NbPdTe2 (P21/c) by r2SCAN+rVV10 => palladium electric field gradient (Vzz) 5.10 ×10²¹ V/m², Pd quadrupolar asymmetry parameter ηQ 0.42, magnitude of CQ(Pd) 81.4 MHz, highest Pd NQR frequency 23.6 MHz, niobium electric field gradient (Vzz) 4.69 ×10²¹ V/m², Nb quadrupolar asymmetry parameter ηQ 0.61
HfSi (Cmcm) by DFT-r2SCAN => L* value 75, CIE 1976 a* coordinate 3, colour coordinate b* 2, C*ab 3